First-principles data

## TiI4 adsorbed on Ru(0001), with a quarter layer of O in hcp hollows (2×2), coverage 0.99 per nm², intact
r2SCAN+rVV10 results
remark: not checked against measurements; partly dissociated, with a bond stretched by over 18%; at best metastable, as a reacted form is lower in r2SCAN+rVV10; a bond of the surface opens
adsorption energy E$_{ads}$ (negative = exothermic): -4.77 eV

## dissociation of SnF$_2$Br into SnF$_2$ and Br in the gas phase
CCSD(T)//ωB97X-D3(BJ) results
remark: not checked against measurements
bond dissociation energy at 0 K: 0.99 eV

## monoclinic ZrO$_2$ (P2$_1$/c, no. 14), ($\mathrm{N_{O}}$–$\mathrm{Si_{Zr}}$) defect complex, charge -1, on the O site with 4 Zr at 2.15 to 2.27 Å, atom: Si with 3 O at 1.66 to 1.69 Å and 1 N at 1.75 Å, part of the defect
HSE06 ΔSCF on r2SCAN geometries results
remark: such values missed their lab check; the frozen core may make Si's shifts 10 to 20% too large
Si 2p XPS chemical shift vs. Si on the Zr site (q = 0): -0.92 eV

## gaseous CoO(OH)2⁻, quintet, anion of: dihydroxooxocobalt
ωB97X-D3(BJ) results
Co Hirshfeld charge: 0.28 e
Hirshfeld charge of the lone O atom attached to the central Co atom: -0.54 e
Hirshfeld group charge of each hydroxido ligand: -0.37 e
Hirshfeld N$_α$ − N$_β$ for the Co atom: 2.86
Hirshfeld spin population ρ$_{spin}$ of the single-atom O substituent on the central Co: 0.79
integrated spin density per hydroxyl ligand (Hirshfeld partitioning): 0.18

## a-Si$_3$N$_4$ surface bearing 4.3 NH$_2$ groups and 4.3 NH groups per nm², reaction Ru(tmm)(CO)3 → Ru(tmm)(CO)2* + CO (Ru(tmm)(CO)3 = tricarbonyl(trimethylenemethane)ruthenium) at a full inhibitor layer of acetic acid (bound by AcOH + NH2* → C2H3O2* + NH3; 4.3 per nm²), simulation cell cross-section 1.16 nm²
optB88-vdW//r2SCAN+rVV10 results
remark: not checked against measurements; a spectator ligand has slipped on or left its metal; from a constrained structure, not a true saddle; its edge-sharing tetrahedra may be unusually reactive; one patch of a glass that a learned potential made; the constraint may raise the top; the slab has a lower form; the true top may be higher
transition-state energy referenced to the reactants at infinite separation: 1.52 eV
activation energy from the adsorbed state: 2.34 eV
transition-state destabilization by the inhibitor (positive if raised), inhibited minus uninhibited surface at their respective best sites: 0.81 eV

## NiAl(001)/KNbO$_3$(001)/NiAl(001) capacitor (P4mm film, Ni-terminated electrodes) under short-circuit boundary conditions, single-domain NbO$_2$-terminated slab, 17 cation layers thick, CsCl-type NiAl constrained to the slab's in-plane lattice, abrupt contacts, polarization directed away from the contact where layer numbering starts
r2SCAN+rVV10 results
remark: not checked against measurements
DOS at the Fermi level in cation layer 1: 0.41 per eV per cation
DOS at the Fermi level in cation layer 2: 0.0062 per eV per cation
DOS at the Fermi level in cation layer 3: 0.050 per eV per cation
DOS at the Fermi level in cation layer 4: 0.00074 per eV per cation
DOS at the Fermi level in cation layer 5: 0.014 per eV per cation
DOS at the Fermi level in cation layer 6: 0.00038 per eV per cation

## aqueous conversion of [Sb(C3H2O4)(OH)(H2O)2] (square pyramidal, singlet, ligand bound by 2 carboxyl O) to [Sb(C3H3O4)(OH)2(H2O)] (seesaw, singlet, ligand bound by 1 carboxyl O, protonated at carboxyl O), balanced by liquid water; ligand, in any protonation state: malonate
ωB97M-V/SMD//B3LYP-D4 with 12 explicit outer waters and a learned potential's vibrations results
remark: not checked against measurements; unsure by about 10 kJ/mol
ΔG⦵ at 25 °C: 7.0 kJ/mol

## Pt$_5$TlAs (P4/mmm, no. 123), geometry optimized at the r²SCAN level
LAK results
resistivity–mean free path product for transport along a, constant-λ approximation: 43.8 ×10⁻¹⁶ Ω m²
ρλ along the c axis at constant λ: 30.4 ×10⁻¹⁶ Ω m²
resistivity-mean free path product ρλ in the constant-λ approximation (from the orientationally averaged conductivity): 38.2 ×10⁻¹⁶ Ω m²